Calculated properties

GGA-PBEsol gives a copper dopant on a nickel site (Cu_Ni) in ZrNiBi in F-43m (site fraction 1/8) (remark: doubtful: the cell may not be fully relaxed) a near-Fermi-level density of states (DOS, window half-width ≈ 0.4 eV) of 0.713 states/eV per atom.
r²SCAN gives Ti3MoCu2 in P4/mmm a lattice parameter a of 3.166 Å, a lattice parameter c of 8.859 Å, a theoretical density of 6.854 g/cm^3, an average nearest-neighbor distance of 2.657 Å and a minimum atomic pair distance r_min of 2.641 Å.
HISS predicts that EuHg in Pm-3m has a calculated electronic band gap of 0.00 eV.
HSE06 predicts that TiPdNiGa in F-43m has a calculated electronic band gap of 0.00 eV.
GGA-PBEsol gives a silver dopant on a titanium site (Ag_Ti) in B27 titanium monosilicide (site fraction 1/16) a substitution energy E_sub of 3.29 eV.
PET-OMAD-S (machine-learned potential) gives P substituting for Te (site 2 of 7) in Sn3Ge5SeTe7 in P1 (1 in 14) a substitution energy E_sub of 0.49 eV.
HSE12s gives a two-dimensional structure of Sn2Se3Te in Pmn21 (2-layer stack) a calculated electronic band gap of 0.48 eV.
HSE06 gives the (010) surface plane of GaBiO4 in Cmmm (film thickness 10.1 Å) a CBM depth below vacuum of 7.38 eV.
GGA-PBEsol gives a cobalt dopant on a nickel site (Co_Ni) in LaIr3Ni2 in P6/mmm (site fraction 1/12) a near-Fermi-level density of states (DOS, window half-width ≈ 0.4 eV) of 0.973 states/eV per atom, a spin polarization near the Fermi level of -1.92 %, a net spin magnetisation per cell of 0.406 μB and a largest local magnetic moment (spin contribution) of 0.396 μB.
TASK gives a two-dimensional structure of Y2OBr2 a CBM depth below vacuum of 3.64 eV.
PET-OMAD-S (machine-learned potential) predicts that a neutral vacancy on the boron sublattice (V_B) in CaPt3PdB in P6/mmm (36-atom simulation cell, with respect to the elemental phases) has a defect formation enthalpy ΔHf of 1.41 eV.
GGA-PBEsol gives a thin film exposing the (010) face of CaY2Te3 (around 9 Å in thickness) a WF of 2.85 eV.
HSE06 gives an yttrium dopant on a tin site (Y_Sn) in stannite-type copper zinc tin selenide (site fraction 1/4) (remark: doubtful: it includes the strain energy of another functional's geometry) a substitution energy E_sub of -2.40 eV.
MACE-MPA-0 (machine-learned potential) predicts that Sc3CoIn2 in P4/mmm has a GH of 37.63 GPa, a polycrystalline Young's modulus (Hill) of 96.75 GPa, a C11 of 128.2 GPa, a C12 of 32.98 GPa, a C13 of 64.96 GPa and a C33 of 94.69 GPa.
r²SCAN gives a neutral vacancy on the tantalum sublattice (V_Ta) (site 3 of 7) in Ta13Nb3 in Amm2 (32 atoms per supercell) (remark: doubtful) a near-Fermi-level density of states (DOS, window half-width ≈ 0.4 eV) of 1.156 states/eV per atom.
r²SCAN gives Pd2SeS in P42 a mixing enthalpy with respect to P42/m PdSe and P42/m PdS of 23.43 meV per atom.
r²SCAN predicts that a neutral hydrogen interstitial (H_i) in ZrTa2NbN4 in P-6m2 (32-atom simulation cell, with respect to the elemental phases) has a defect formation enthalpy ΔHf of 0.63 eV.
HSE06 gives a neutral vacancy on the lead sublattice (V_Pb) in Y5NiPb3 in P63/mcm (36-atom simulation cell, with respect to the elemental phases) (remark: doubtful: it includes the strain energy of another functional's geometry) a defect formation enthalpy ΔHf of 3.02 eV.
HSE06+D3 predicts that HfSeHI in R3m has a lattice parameter a of 3.635 Å, a lattice parameter c of 21.34 Å, a theoretical density of 7.861 g/cm^3, an average nearest-neighbor distance of 2.436 Å and an average distance from Se to its 6 nearest neighbors of 2.716 Å.
PBEsol+U gives a neutral vacancy on the bromine sublattice (v_Br) (next to 1 Cd and 2 V) in a sheet of V2CdBr6 (27 atoms per supercell) (remark: not the ground state) a net spin magnetisation per cell of 17 μB and a largest local magnetic moment (spin contribution) of 2.699 μB.
GGA-PBEsol gives a neutral vacancy on the ruthenium sublattice (V_Ru) in RuRh2 in P-3m1 (ruthenium-rich, 27 atoms/cell) a defect formation enthalpy ΔHf of 2.29 eV.
HSE12s predicts that a thin film exposing the (010) face of ZrRuIn (~12 Å thick ({001} of the parent tetragonal lattice), outermost In replaced by Ga) has a calculated electronic band gap of 0.00 eV.
r²SCAN+SOC gives a neutral Sb vacancy (next to 10 Ti) in Ti10PdSb5 in C2 (32-atom cell) a near-Fermi-level density of states (DOS, window half-width ≈ 0.4 eV) of 0.992 states/eV per atom.
GGA-PBEsol predicts that Hf3CoGa3 in C2/m has a cell volume per atom of 16.8 Å³/atom.
mBEEF predicts that a bismuth dopant on a cadmium site (Bi_Cd) (site 1 of 2) in Cd2Hg3Zn3S8 in P-4 (site fraction 1/4) has a calculated widest DOS gap near the Fermi level EF of 1.256 eV and a calculated HOMO-LUMO gap of 0.000 eV.
r²SCAN predicts that a neutral V vacancy (site 2 of 2) in V2CrGaO6 in R3 (40-atom cell, from the pure elements) has a defect formation enthalpy ΔHf of 3.84 eV.
r²SCAN predicts that Fe3CoPd2Ni6 in Pm has a near-Fermi-level density of states (DOS, window half-width ≈ 0.4 eV) of 0.566 states/eV per atom, a spin polarization near the Fermi level of -50.11 % and a largest local magnetic moment (spin contribution) of 3.284 μB.
r²SCAN predicts that Cu substituting for Mn in Hf2MnB2 in P4/mbm (1 in 6) has a near-Fermi-level density of states (DOS, window half-width ≈ 0.4 eV) of 0.406 states/eV per atom.
r²SCANh gives a neutral S vacancy (site 5 of 6) in HgZnS2 in Pm (24-atom cell) a calculated widest DOS gap near the Fermi level EF of 1.310 eV and a calculated HOMO-LUMO gap of 1.310 eV.
mBEEF gives neutral interstitial germanium (Ge_i) in Ge2Si5 in I-4m2 (germanium-rich, 70 atoms/cell) (remark: doubtful: it includes the strain energy of another functional's geometry) a defect formation enthalpy ΔHf of 4.62 eV.
AM05 gives YbAuIn2 in Cmcm (remark: 4f levels left out) a calculated electronic band gap of 0.00 eV.
MS1 gives Sr2CoCuP2 in P-6m2 (remark: doubtful) a magnetic moment per atom of 0.22 μB/atom.